DFT results

- β-carborundum: MEAM (force field) total energy with respect to the P3m1 structure -3.75 meV atom⁻¹